| Formula | Symmetry | System | Theory | Remark | Result |
|---|---|---|---|---|---|
| Cs₃RbNa₄Se₂Te₂ | No. 107 | - | LMBJ | - | CBM effective mass 0.34 m_0 |
| Si₅C | No. 44 | - | PBEsol | - | cell volume per atom 16.2 Å3/atom |
| B₂PSb | No. 115 | - | PBEsol | - | cell volume per atom 14.4 Å3/atom |
| Sr₂ZnPbS₄ | No. 10 | - | HSE06 | - | computed min. direct gap 2.962 eV |
| HfGaAl₂ | No. 123 | - | r2SCAN | doubtful | Fermi velocity averaged over the Fermi surface 7.747 10⁵ m/s |
| CsNa₂RhCl₆ | No. 148 | at 8 GPa | PBEsol | - | softest optical mode frequency at q = 0 (negative if unstable) 57.96 cm-1; average ε_∞ 3.813; directionally averaged long-wavelength refractive index 1.953; optical birefringence (extraordinary minus ordinary) -0.077 |
| Ga₄AlN₄As | No. 119 | - | r2SCAN | - | softest optical mode frequency at q = 0 (negative if unstable) 78.57 cm-1 |
| In₃GaN₂SbP | No. 8 | - | r2SCAN | - | average Ga-site bond length (first coordination sphere) 1.952 Å |
| Pb₄MgS₃Se₂ | No. 107 | using the Pb₄CdS₃Se₂ cell parameters | r2SCAN | - | average nearest-neighbour interatomic distance 2.768 Å; average distance from the Mg site to its 6 nearest neighbors 2.873 Å |
| InGa₃N₃As | No. 8 | biaxially strained by +1% in the (010) plane | r2SCAN | - | longest center-to-vertex distance in the As coordination polyhedron 2.555 Å; lattice strain Δd/d_0 of the (010) planes -0.632 % |
| Sc₅C₃N | No. 186 | - | PBEsol | - | stiffness matrix element C44 35.62 GPa; Voigt-Reuss-Hill Poisson ratio ν_VRH 0.377; longitudinal sound speed in the polycrystalline material 7.127 km/s; polycrystalline shear wave velocity 3.169 km/s; Debye temperature from elastic constants 429.7 K |
| Ni₂Ga₂Ge | No. 164 | - | r2SCAN | - | E_f -0.30 eV atom⁻¹ |
| Al₂SSe₂ | No. 12 | - | vdW-DF-cx | doubtful: it includes the strain energy of another functional's geometry | E_f -0.97 eV atom⁻¹ |
| MoRu₂Si | No. 123 | - | PET-MAD-S 1.6 (machine-learned potential) | - | bulk modulus 244 GPa |
| Sr₂PdIn₃ | No. 8 | - | PBEsol | - | longitudinal sound speed in the polycrystalline material 3.445 km/s; polycrystalline shear wave velocity 1.841 km/s; Debye temperature from elastic constants 204.8 K |
| ZrNi₂Si₂ | No. 139 | - | r2SCAN | without LO-TO splitting | highest phonon wavenumber at q = 0 (without LO–TO splitting) 492 cm-1 |